Simulation summary

With PBEsol, we obtain for orthorhombic Nb<sub>2</sub>Mn<sub>2</sub>FeAl (space group Cmcm) a net magnetic moment of 0.5 μB/atom.